{"formula": "monoclinic intermetallic V3W6Cr2", "sg": "C2/m", "xc": "N12", "remark": "doubtful: it includes the strain energy of another functional's geometry", "formation energy from the elements [eV/atom]": -0.02}